Simulation summary

When orthorhombic Hf2KSe6Y (Amm2, No. 38) is calculated with MACE-MPA-0 (machine-learned potential), the volume is 28.9 Å³/atom.